Cu₃YS₃ (R3̄, #148), temperature: 300, doping: 20 by r2SCAN with spin-orbit coupling -> conductivity effective mass at an electron concentration of 10²⁰ cm⁻³ and 300 K 0.87 m₀, power factor S²σ at optimal electron doping at 300 K for a relaxation time of 10 fs 14.1 μW/(cm K²), maximum n-type power factor along the best axis at 300 K (τ = 10 fs) 14.7 μW/(cm K²), p-type conductivity mass at 300 K and a doping level of 10²⁰ cm⁻³ 0.85 m₀, p-type PF_max (300 K, τ = 10 fs) 8.5 μW/(cm K²), maximum p-type power factor along the best axis at 300 K (τ = 10 fs) 12.2 μW/(cm K²)
SrAgP (P63/mmc), temperature: 300, doping: 20 by r2SCAN with spin-orbit coupling -> conductivity effective mass at an electron concentration of 10²⁰ cm⁻³ and 300 K 0.65 m₀, power factor S²σ at optimal electron doping at 300 K for a relaxation time of 10 fs 37.2 μW/(cm K²), maximum n-type power factor along the best axis at 300 K (τ = 10 fs) 51.3 μW/(cm K²), p-type conductivity mass at 300 K and a doping level of 10²⁰ cm⁻³ 0.24 m₀, p-type PF_max (300 K, τ = 10 fs) 5.3 μW/(cm K²), maximum p-type power factor along the best axis at 300 K (τ = 10 fs) 7.4 μW/(cm K²)
SnZrTe₄ (Cmc2₁, #36), temperature: 300, doping: 20 by r2SCAN with spin-orbit coupling -> conductivity effective mass at an electron concentration of 10²⁰ cm⁻³ and 300 K 0.58 m₀, power factor S²σ at optimal electron doping at 300 K for a relaxation time of 10 fs 7.7 μW/(cm K²), maximum n-type power factor along the best axis at 300 K (τ = 10 fs) 13.9 μW/(cm K²), p-type conductivity mass at 300 K and a doping level of 10²⁰ cm⁻³ 0.54 m₀, p-type PF_max (300 K, τ = 10 fs) 2.7 μW/(cm K²), maximum p-type power factor along the best axis at 300 K (τ = 10 fs) 4.6 μW/(cm K²)